{"compound": "CuBSSe", "space_group": "No. 24", "method": "r²SCAN+D3(BJ)", "remark": "doubtful", "hole mass (harmonic mean over directions) [m_e]": 0.677}
{"compound": "HfAu5", "space_group": "C2/m", "system": "(100) surface, 13.2 Å film", "method": "r²SCAN+SOC", "remark": "doubtful: it includes the strain energy of another functional's geometry", "surface energy [J/m2]": 1.2}
{"compound": "scandium tin oxide ScSnO2", "space_group": "No. 166", "method": "MACE-MPA-0 (machine-learned potential)", "elastic constant C44 [GPa]": 26.06, "Poisson's ratio (Hill average)": 0.299, "longitudinal speed of sound in a polycrystal [km/s]": 5.644, "transverse speed of sound in a polycrystal [km/s]": 3.022, "elastic Debye temperature [K]": 406.5}
{"compound": "Gd2Si2O7", "space_group": "P21/c", "method": "PBEsol+SOC", "net magnetic moment [μB/atom]": 1.3}
{"compound": "Ba4AuPTeS", "space_group": "No. 6", "method": "r²SCAN", "volume [Å³/atom]": 37}
{"compound": "LiMgLa2Rh2Si4", "space_group": "No. 21", "method": "HSE", "formation energy [eV/atom]": -0.8}
{"compound": "Os2AlInO8", "space_group": "P-1", "method": "MACE-MPA-0 (machine-learned potential)", "bulk modulus [GPa]": 187}
{"compound": "Bi4Sb2Se4Te5", "space_group": "Cm", "method": "rVV10", "volume [Å³/atom]": 33}
{"compound": "chromium palladium phosphide CrPd5P", "space_group": "No. 123", "system": "Cr_i^× defect, simulation box of 28 atoms", "method": "MS-PBEl", "density of states within about 0.4 eV of the Fermi level [states/eV per atom]": 0.563, "spin polarisation near the Fermi level [%]": 66.13, "net spin moment of the cell [μB]": 18.46, "largest spin moment on one atom [μB]": 3.487}
{"compound": "(110)-oriented tetragonal GeP surface", "system": "slab thickness = 5.0 Å", "method": "PET-MAD-S 1.6 (machine-learned potential)", "surface energy [J/m2]": 0.4}
{"compound": "W2SeTe3", "space_group": "P-3m1", "method": "HSE", "calculated widest gap near the Fermi level [eV]": 0.880, "calculated gap between filled and empty levels [eV]": 0.880}
{"compound": "iron silicide Fe2Si3", "space_group": "No. 164", "system": "V_Si^× defect (6-fold site), 30-atom cell, Si-rich growth conditions", "method": "mBEEF", "remark": "doubtful: it includes the strain energy of another functional's geometry", "formation energy [eV]": 1.4}
{"compound": "lithium lutetium sulfide LiLuS2", "space_group": "No. 141", "method": "GGA-PBEsol", "remark": "without LO-TO splitting", "highest zone-center phonon frequency [cm-1]": 297}
{"compound": "calcium magnesium oxide Ca3MgO4", "space_group": "No. 65", "method": "vdW-DF-cx", "formation energy [eV/atom]": -3.1}
{"compound": "rubidium magnesium silver telluride RbMgAgTe2", "space_group": "No. 119", "method": "GGA-PBEsol", "shear modulus (Hill average) [GPa]": 10.85, "Young's modulus (Hill average) [GPa]": 28.16, "elastic constant C11 [GPa]": 53.45, "elastic constant C12 [GPa]": 8.93, "elastic constant C13 [GPa]": 12.69}
{"compound": "V2W6CN7", "space_group": "P3m1", "method": "SCAN+rVV10", "remark": "doubtful: it includes the strain energy of another functional's geometry", "formation energy [eV/atom]": -0.5}
{"compound": "Mg2CdS2Se", "space_group": "No. 36", "method": "MS0", "calculated smallest direct gap [eV]": 3.099}
{"compound": "Ba2In intermetallic", "space_group": "No. 62", "system": "(100) slab, slab thickness = 11.7 Å", "method": "r²SCAN", "surface energy [J/m2]": 0.4}
{"compound": "Cu2Sn3 intermetallic", "space_group": "No. 194", "system": "(0001) slab, slab thickness = 6.3 Å", "method": "LDA", "density of states within about 0.2 eV of the Fermi level [states/eV per atom]": 0.622}
{"compound": "CuCoS2", "system": "(11-20) film, about 12 Å thick (on the ordered crystal's own axes), with Zn for the outermost Co", "method": "HSE", "remark": "doubtful: this k-mesh is coarse for a metal", "work function [eV]": 5.8}
{"compound": "Zr3S2Se4", "system": "neutral Zr vacancy (next to 4 S and 2 Se) in a sheet, 27-atom cell", "method": "HSE", "calculated widest gap near the Fermi level [eV]": 2.231, "calculated gap between filled and empty levels [eV]": 2.231}
{"compound": "V2CuAu3 intermetallic", "space_group": "No. 6", "method": "GGA-PBEsol", "volume [Å³/atom]": 15}
{"compound": "Mo2S2SeTe", "space_group": "No. 12", "system": "sheet, 3 ML", "method": "LDA", "remark": "doubtful", "ionization energy [eV]": 4.8}
{"compound": "Co3Ni2Cu5", "space_group": "P3m1", "system": "Pd substituting for Cu (site 2 of 5), 5% Pd", "method": "GGA-PBEsol", "lattice constant a [Å]": 2.487, "lattice constant c [Å]": 20.46, "mean distance from the doped site to its 12 nearest neighbours [Å]": 2.531, "change in volume per atom [%]": 0.975}